Task: estimate the PBE0-D3(BJ) result for gaseous Ga(iBu)Cl2.
Answer: dipole moment 3.47 D, HOMO eigenvalue -8.29 eV, computed ΔE_HOMO-LUMO 7.18 eV, ZPVE 326.3 kJ mol⁻¹, standard entropy S° at 298 K 424 J/(mol K) and calculated harmonic wavenumber of the strongest IR absorption band 420 cm^-1

Task: estimate the PBE0-D3(BJ) result for gaseous [Pb(NMe2)2]2.
Answer: dipole moment 0.42 D, HOMO eigenvalue -5.24 eV, computed ΔE_HOMO-LUMO 4.28 eV, ZPVE 854.6 kJ mol⁻¹, standard entropy S° at 298 K 660 J/(mol K) and calculated harmonic wavenumber of the strongest IR absorption band 2913 cm^-1

Q: What does ωB97M-V without VV10//ωB97X-D3(BJ) give for gaseous ZrF4(AsH3) (name: (arsine)tetrafluorozirconium)?
A: The dipole moment is 3.97 D.

Q: What does rev-vdW-DF2 give for gaseous Pd(C8H8F6NO2)2 (C8H8F6NO2 has SMILES COCCN=C(C=C([O-])C(F)(F)F)C(F)(F)F) (from the crystal with space group P-1, 2 formula units per primitive cell, an ordered model of a disordered crystal)?
A: The dipole moment is 3.30 D, the average palladium–oxygen bond length is 2.001 angstrom and the average palladium–nitrogen bond length is 2.036 angstrom.